Calculated properties

PBEsol run on In2GeS (I-42d) finished: theoretical E_gap = 0.0 eV
WC run on Cs2PdH4(1 0 0) surface (P4_2/mnm, no. 136), t_film = 9.2 Å finished: electron affinity χ = 0.9 eV
rev-vdW-DF2 run on LaAl (Cmcm), Sn substituting for Al (10-fold site), 1 in 16 finished: density of states within about 0.4 eV of the Fermi energy = 0.778 states/eV per atom
TASK run on BaNiO3 (P6_3mc, no. 186), substitutional Ti impurity at the Ba site (Ti_Ba), 1 out of 6 finished: net spin magnetization integrated over the cell = 1.996 μB, max. atomic spin moment m_s = 0.601 μB
r2SCAN+rVV10 run on CsCl-type PdCu finished: density of states within about 0.4 eV of the Fermi energy = 0.984 states/eV per atom
PBEsol run on FeNbF6 (Fm-3m, no. 225) finished: density of states within about 0.4 eV of the Fermi energy = 0.566 states/eV per atom, near-E_F spin polarization = -98.70 %, max. atomic spin moment m_s = 3.456 μB
PBEsol run on YMnGe (Pnma, no. 62), neutral Y monovacancy (V_Y), calculated in a cell of 24 atoms finished: density of states within about 0.4 eV of the Fermi energy = 0.773 states/eV per atom, near-E_F spin polarization = 1.39 %, net spin magnetization integrated over the cell = 0.704 μB, max. atomic spin moment m_s = 3.279 μB
PBEsol run on BaMg2Au (R3m, no. 160) finished: min. optical phonon freq. at Γ (imag. as negative) = 55.69 cm^-1
optB88-vdW run on SrIrCoSi2(1 0 0) surface (I-4m2, no. 119), t_film = 8.0 Å finished: work function = 3.7 eV
HSE12s run on Ru2NiCuAl4 (I4mm, no. 107) finished: density of states within about 0.2 eV of the Fermi energy = 0.201 states/eV per atom
r2SCAN run on Fe2CoPt (I-4m2), neutral Fe-on-Pt antisite, 36-atom cell finished: density of states within about 0.4 eV of the Fermi energy = 0.673 states/eV per atom, near-E_F spin polarization = -62.13 %, max. atomic spin moment m_s = 3.179 μB
PBEsol run on rhombohedral BiFeO3, substitutional K impurity at the Bi site (K_Bi), 1 out of 8 finished: ΔE_sub = -0.7 eV
r2SCAN run on Ti3Sb (Pm-3m, no. 221) finished: E_form = -0.4 eV/atom
OFR2 run on ScRu2Ge2 (I4/mmm, no. 139) finished: density of states within about 0.4 eV of the Fermi energy = 0.546 states/eV per atom
EAM (force field) run on Fe2PtAu (P4/mmm) finished: bulk modulus B_0 = 183 GPa
r2SCAN run on CeAgPb (P6_3mc, no. 186) finished: density of states within about 0.2 eV of the Fermi energy = 2.110 states/eV per atom, near-E_F spin polarization = 96.49 %, max. atomic spin moment m_s = 0.840 μB
PBEsol run on TiHf2NbO8 (P1, no. 1), neutral Hf self-interstitial (Hf_i), calculated in a cell of 36 atoms finished: greatest distance moved by any host atom = 0.815 angstrom
HSEsol+SOC run on BaIrIn2(1 1 0) surface (Cmcm, no. 63), t_film = 12.3 Å finished: theoretical E_gap = 0.0 eV
PBEsol run on Ga3Al4P7 (Imm2, no. 44), substitutional In impurity at the Al site (In_Al) (site 1 of 2), 1 out of 8 finished: ΔE_sub = 0.8 eV
r2SCAN run on Ni2Pt2Al3Si5 (Fmm2, no. 42) (remark: doubtful) finished: density of states within about 0.4 eV of the Fermi energy = 0.237 states/eV per atom
MGGAC run on alpha-BeO, substitutional Pt impurity at the Be site (Pt_Be), 1 out of 18 finished: net spin magnetization integrated over the cell = 1.999 μB, max. atomic spin moment m_s = 1.345 μB
HISS run on CuNi2GeO6 (R3, no. 146), neutral Ni monovacancy (V_Ni) (site 1 of 2), calculated in a cell of 40 atoms finished: max. atomic spin moment m_s = 1.695 μB
SevenNet-l3i5 (machine-learned potential) run on PdNi5 (P-3m1, no. 164) finished: G_H = 72.26 GPa, Hill Young's modulus E_H = 195.3 GPa, C11 = 335.9 GPa, C12 = 177.5 GPa, C13 = 143.2 GPa, C33 = 374.8 GPa
HISS run on TaPd3 (P21/m), (100) surface, 9.5 Å film (remark: doubtful: it includes the strain energy of another functional's geometry) finished: surface formation energy = 2.0 J/m2